Calculated properties

Formula, Symmetry, Case, Theory, Remark, Result
monoclinic HfO2, P21/c, "S on O's site next to W on Hf's site, in its lowest form at each charge", DD-r²SCAN, its two charges lie on unlike sites or axes; not checked against measurements, (2+/+) thermodynamic transition level above the valence band edge 3.18 eV; pressure coefficient of the (+2/+1) transition level relative to the valence band maximum 78 meV/GPa; pressure coefficient of E_C − ε(+2/+1) -70 meV/GPa
clean β-Ga2O3(010), -, "ligand transfer O* + NbF5 → O-NbF4* + F*, which hands F to a top Ga atom (originally bonded to 3 O), lateral cell area of 1.37 nm²", RPBE//r²SCAN+rVV10, "not checked against measurements; a higher saddle may lie on the way; includes a rearrangement of the surface; the saddle may be that of another motion; the surface is metastable, as it has a lower form", "reverse activation barrier, E_a,rev 1.23 eV"
"TiO2(001) (anatase, hydroxylated, terminal OH at 4.7 nm⁻²)", -, "surface Ti atom (bonded to 5 O, and to F of the adsorbate; 1.3 Å below the adsorbate-free surface's top heavy atom; one of 2 alike) beside reacted F2 (split into 2 × F (on Ti)), adsorbed at a surface density of 0.78 × 10¹⁴ per cm²", r²SCAN on r²SCAN+rVV10 geometries, the real surface's full reconstruction is left out; other products may be lower, "ground-state QTAIM charge of Ti 2.31 e; Bader charge on core-ionised Ti, counting the hole's positive charge 2.12 e; highest minus lowest initial-state Ti 2p3/2 core-level shift (CLS) among like atoms 0.13 eV"
non-crystalline In–Ga–Zn oxide with [In]:[Ga]:[Zn] = 1:3:6, -, "Ga atom (bonded to 4 O at 1.81 to 1.87 Å), sample 6, generated by quenching, no defect introduced", DFT-r2SCAN, such values missed their lab check; a learned potential made the glass, quadrupole interaction constant C_Q of the ⁷¹Ga nucleus 24.3 MHz; EFG asymmetry parameter η 0.52
SnF4(001), -, "reaction Sn(THF)2* + 4 F* → Sn vacancy + SnF4(THF)2(g) at a top Sn atom (originally bonded to 6 F), lateral cell area of 1.65 nm²", rev-vdW-DF2//r²SCAN+rVV10, not checked against measurements; a state may be metastable, desorption energy (E_des) of the etch product 3.15 eV
the gas-phase ligand exchange Si(OCH3)4 + AlCl3 → SiCl(OCH3)3 + Al(CH3O)Cl2, -, -, collision-limit rate theory on PW6B95-D3(BJ)//ωB97X-D3(BJ), "not checked against measurements; no saddle was found, and the real rate may be far lower; the pair may be trapped as a complex", "log10 k_∞ at 100 °C (upper limit, k_∞ in cm³ molecule⁻¹ s⁻¹) -12.0; log10 k_∞ at 200 °C (upper limit, k_∞ in cm³ molecule⁻¹ s⁻¹) -11.2; log10 k_∞ at 300 °C (upper limit, k_∞ in cm³ molecule⁻¹ s⁻¹) -10.7; log10 k_∞ at 400 °C (upper limit, k_∞ in cm³ molecule⁻¹ s⁻¹) -10.4"
"tetragonal (P42/nmc) ZrO2 doped with La on 6.25% of the cation sites, with compensating vacancies on 1.56% and uncompensated vacancies on 3.12% of the O sites", -, "fully relaxed Zr30La2O61 supercell, one special quasi-random structure", r²SCAN+rVV10, -, mean net Bader charge of O -1.35 e
(001)-oriented monoclinic HfO2 between (001)-oriented Ti3AlC electrodes, -, Al atom (bonded to 1 O at 1.86 Å and 6 Ti at 2.73 to 3.18 Å; 2.8 Å from the defect's centre; in the electrode's outer plane) at Si on Ti's site (in the electrode's outer plane) in a stack, r²SCAN ΔSCF, atoms' shifts narrowly missed their lab check; one small model of the interface; atoms move off their sites; the stack's own moments are left out, "Al 2p core-electron binding energy (CEBE) from the Fermi level, with one-line calibration to experiment 73.05 eV"
"dimerized Ge(100)-(2×1), θ(H) = 1 ML, one H on every dimer atom", -, "reaction Ge-H* + Si2Cl6 → Ge-Si(SiCl3)Cl2* + HCl (ligand exchange on a hydrogen-ended surface; SiCl3 = trichlorosilyl), 1.28 nm² slab cell", r²SCAN+rVV10, not checked against measurements, "ΔE_ads before reaction (negative if bound) -0.50 eV; E(separated products) − E(separated reactants) 0.19 eV; energy of reaction from isolated reactants to isolated products, at the best site identified 0.13 eV; product-complex energy relative to the separated reactants (products adsorbed, not yet desorbed) 0.10 eV; desorption energy E_des (gaseous product) 0.09 eV"
CH3NCH2 adsorbed on Si-terminated NbSi2(10-12) precovered with 5.9 C per nm², -, simulation cell of 1.53 nm² in the surface plane, rev-vdW-DF2, the surface itself rearranges; the layer rearranges into a lower form than its reference; the layer has a lower arrangement that the search missed; the search may have missed a lower arrangement of the layer; the layer is metastable, q_Bader(ads) -1.29 e; change in work function due to adsorption -0.34 eV; highest unscaled harmonic adsorbate frequency ω_max 3033 1/cm
CoSi2 (cobalt silicide), "Fm-3m, #225", Re at the Co position, DFT-r2SCAN, -, Bader charge on Re -1.30 e; μ(Re) 0 μB; Ω_rel 8.9 Å^3; shortest Re-Si interatomic distance 2.35 Å
hexagonal La2O3, -, "Cr at the La position, charge -2, spin 5/2, about C1 symmetry, nucleus: O with 3 La at 2.35 to 2.36 Å and 1 Cr at 2.63 Å, 2.63 Å from the atom with the most spin", PBEsol on HSE06 geometries, this charge is never the stable one; the ground state is unsure, isotropic ¹⁷O HFCC -4.43 MHz; electron–nuclear dipolar coupling constant T for ¹⁷O (A∥ = A_iso + 2T) -0.26 MHz; ¹⁷O quadrupole coupling constant -1.75 MHz; atomic spin population (Voronoi partitioning) 0.049 electrons
rocksalt-structured AlN with 16.7% of its cation sites taken by In and 16.7% by Gd, -, "fully relaxed Al32In8Gd8N48 supercell, one special quasi-random structure", r²SCAN+rVV10, -, effective coordination number around Al 4.9; mean bond length of aluminum atoms 2.022 Å; effective coordination number around Gd 5.7; mean bond length of gadolinium atoms 2.357 Å; effective coordination number around In 5.3; mean bond length of indium atoms 2.250 Å
GaP, F-43m, "Ga vacancy at the Ga core of the 30° Shockley partial, Burgers vector 1/6⟨112⟩, line along ⟨110⟩, glide plane (111), core structure: glide set, with its core atoms paired along the line, one defect per 15.4 Å of line", HSE06 on r²SCAN geometries, "the same calculation in r2SCAN missed its lab check in Si; includes the potential of a charged line, which depends on the cell", "segregation energy from the bulk (charge state -2) to the dislocation core (charge state -1), Fermi level at mid-gap, sign chosen so that positive means attraction 2.05 eV"
the reactant complex of the gas-phase oxidative addition Ir(EtCp)(CO) + CH3CH2I → Ir(C2H5)(EtCp)I(CO), -, triplet, ωB97X-D3(BJ), -, entropy change from the isolated reactants at 298 K and 1 bar -165.8 J/(mol K); Σq_Hirshfeld (atoms of reactant 1) -0.11 e; fragment spin population of reactant 1 1.76
H interstitial in amorphous In-Ga-Mg-O (In:Ga:Mg = 1:1:1), -, "154-atom supercell, sample 6, E_F at the CBM, referenced to ½H2", DFT-r2SCAN, a learned potential made the glass; not checked against measurements; includes a lasting rearrangement of the glass, "defect formation energy at the lowest-energy site (q = -1, OH beside two trapped electrons) -0.34 eV"
amorphous Ga-Zn-O with Ga:Zn = 1:5, -, "O atom (bonded to 2 Ga and 2 Zn; 3.19 Å from the defect) at an O vacancy (charge 0; the missing O was bonded to 1 Ga and 2 Zn; nearest metals Ga at 1.5 Å, Zn at 1.5 Å, Zn at 2.2 Å, Zn at 3.2 Å and Zn at 3.6 Å)", HSE06 on r²SCAN geometries, such values missed their lab check; a learned potential made the glass, ¹⁷O C_Q -1.99 MHz
reaction RuCp2* → Ru(cyclo[CCHCHCHCH])(Cp)* + H* on Al-terminated RuAl(100) precovered with 6.2 CH3 per nm², -, simulation cell of 1.61 nm² in the surface plane, harmonic transition-state theory on RPBE//rev-vdW-DF2, "may be too fast, as any rise to the separated fragments isn't counted", "log10 of the reactive uptake coefficient at 300 °C, excluding site blocking by the layer -27.5"
zinc cluster (n = 2) on a monolayer MoTe2 support, -, "lowest-energy structure found, unreacted with the surface", r²SCAN+rVV10, this method missed its lab check, energy released per atom when isolated adatoms aggregate into the cluster (positive if exothermic) 0.12 eV; E_(N−1) + E_1 − E_N (adsorbed clusters and isolated adatom) 0.24 eV; per-atom energy with the bulk metal as zero 1.36 eV; mean adsorption energy per atom relative to free atoms (positive = exothermic) 0.33 eV
initial complex formed between Ti(CH3O)3Cl and CH3OH in the gas phase before protolytic cleavage to Ti(CH3O)4 and HCl, -, total electron spin 0, PBE0-D3(BJ)//ωB97X-D3(BJ), not checked against measurements, enthalpy at 298 K with respect to the infinitely separated reactants -37.3 kJ/mol
non-crystalline In–Ga–Zn oxide with [In]:[Ga]:[Zn] = 2:1:3, -, "Zn atom (bonded to 4 O at 1.86 to 2.03 Å), sample 3, generated by quenching, no defect introduced", DFT-r2SCAN, such values missed their lab check; a learned potential made the glass, electric quadrupole interaction constant C_Q(⁶⁷Zn) 25.1 MHz; EFG asymmetry parameter η 0.85
non-crystalline In–Ga–Zn oxide with [In]:[Ga]:[Zn] = 1:1:2, -, "In atom (bonded to 5 O; to 6 O without the defect; 2.06 Å from the defect) at an O vacancy (charge 0; the missing O was bonded to 1 In and 2 Zn; nearest metals Zn at 1.6 Å, Zn at 1.6 Å, In at 2.1 Å, Zn at 2.8 Å and In at 3.0 Å)", HSE06 on r²SCAN geometries, "such values missed their lab check, which had only other elements; a learned potential made the glass", nuclear quadrupole interaction constant C_Q(¹¹⁵In) -130 MHz
reaction SiH3Cl* → SiH2Cl* + H* on Si-terminated PtSi(011) (axes b < a < c) precovered with 3.8 CH2CHCH2 per nm², -, simulation cell of 1.58 nm² in the surface plane, harmonic transition-state theory on r²SCAN+rVV10//rev-vdW-DF2, the same calculation in rev-vdW-DF2 missed its lab check on clean surfaces' barriers, "200 °C forward rate constant, log10(k/s⁻¹) 2.0; 300 °C forward rate constant, log10(k/s⁻¹) 3.6; 400 °C forward rate constant, log10(k/s⁻¹) 4.7; log10 k_b (s⁻¹ per site, unit coverages) at 300 °C 0.6; log10 of the reactive uptake coefficient at 300 °C, excluding site blocking by the layer -8.4"
Ti-doped 3C-SiC (F-43m) with 6.25% of the C sites substituted (3.0×10²¹ cm⁻³), -, "regular array of uncharged dopant atoms, r2SCAN-optimized cell of the undoped host, site point group 3m, spin-orbit effects omitted", HSE06 on r²SCAN geometries, not checked against measurements; the conduction band edge is ill-defined, "ΔE_C on doping, lowest sublevel of the split edge -3.453 eV; spectral weight of the lowest level of the split conduction band edge 7 %; shift with doping of the next-to-lowest level of the split conduction band minimum (CBM) -1.004 eV; spectral weight of the second-lowest sublevel of the split CBM 28 %; ΔE on doping (3rd-lowest sublevel of the split CB edge) 0.389 eV; spectral weight of the third-lowest split conduction-band-edge level 49 %"
the reaction Al(CH3CH(CH2)CH3)(dmap)* → Al(CH3CH(CH2)CH3)* + dmap* on Al/Cu-terminated η2-CuAl(001) (axes b < c < a), -, dmap: 1-dimethylamino-2-propoxide, rev-vdW-DF2, DFT didn't follow the whole path, "Al–O distance in the transition state, breaking bond 3.05 Å; magnitude of the imaginary frequency at the transition state in the rigid-slab approximation 71 1/cm; zero-point vibrational energy correction to the forward reaction barrier -0.03 eV"
grain-boundary diffusion of Ca along the Σ11 (113)[1-10] symmetric tilt boundary of fcc Rh, -, -, DFT-r2SCAN, this method missed its lab check, ΔE for moving the solute from its most stable bulk Rh site to the segregation site (negative = downhill) -0.66 eV
Ti3SiC2, "P63/mmc, #194", "vacancy-mediated migration of vanadium, substitutional on the Si site, paired with V_Si", DFT-r2SCAN, -, "net atomic charge of V from Bader analysis, lowest-energy state 0.06 e; V magnetic moment in the lowest-energy configuration 1.52 μB; defect-induced volume change upon relaxation, lowest-energy state 4.2 Å^3; d_min(V-Ti) in the lowest-energy configuration 2.73 Å; d_min(V-Si) in the lowest-energy configuration 2.83 Å"
cubic diamond (C), -, "Mg-S pair (Mg_C–S_C), charge 0, atom: Mg with 9 C at 1.80 to 2.29 Å and 1 S at 2.15 Å, part of the defect", HSE06 ΔSCF on r²SCAN geometries, "such values missed their lab check, which had only other elements; one k-point can split like atoms by about 0.3 eV; the frozen core may make Mg's shifts 10 to 20% too large", Mg 2p binding energy minus that of magnesium substituting for carbon in charge state -2 3.65 eV
amorphous In-Ga-O with In:Ga = 1:2, -, "O atom (bonded to 2 In and 2 Ga at 1.91 to 2.48 Å), sample 4, generated by quenching, no defect introduced", HSE06 on r²SCAN geometries, such values missed their lab check; a learned potential made the glass, ¹⁷O C_Q 3.43 MHz
"TiN/o-Hf0.5Zr0.5O2/TiN stack in short circuit ((001)-oriented Pca2_1 film, Ti-terminated (111) electrodes)", -, "8 cation planes thick, ordered alloy, rock-salt TiN strained to fit the film, abrupt single-domain model, polarization counted from cubic fluorite, with Sc in place of all the outermost cations and 1/2 O removed for each outermost cation at its top interface, polarized toward the top interface", HSE06 band edges on the r²SCAN+rVV10 line-up, this method missed its lab check; electrons in the film probably pin an interface's barrier; the film became distorted at an interface, electron SBH at the interface on the tail side of the polarization vector 1.26 eV; Φ_n (P pointing toward the interface) 0.78 eV; hole barrier Φ_h at the interface with negative bound polarization charge 4.49 eV; hole Schottky barrier height with polarization pointing toward the interface 4.97 eV
Ge dangling bond (backed by two Si and one Ge) with added OH near the interface of SiO2 on relaxed Si0.25Ge0.75(001), -, 0.9 angstroms inside the Si0.25Ge0.75 from interface 1, DFT-r2SCAN, "one site in one model; the site was built around H, so may be tight; a lower structure may be missing; not checked against measurements", "binding energy of OH at the defect relative to a free OH radical (positive if bound), same charge 0 before and after 3.99 eV; E_b (positive = bound) vs. free OH radical, E_F = E_VBM of Si0.25Ge0.75 3.99 eV; binding energy (positive if bound) relative to a free OH radical, Fermi level at mid-gap of Si0.25Ge0.75 3.77 eV; energy released on binding a free OH radical, E_F at the CBM of Si0.25Ge0.75 3.53 eV"
the reaction CF3C(O)O* → CF2C(O)O* + F* on Ir(111) precovered with 7.8 F per nm², -, 1.03 nm² cell, rev-vdW-DF2, this method missed its lab check on clean surfaces' barriers, "activation barrier relative to the adsorbed reactant 1.32 eV; reverse activation energy relative to the separately adsorbed products 0.37 eV; ΔE_a,app (covered − clean), with gas-phase reference states -0.31 eV"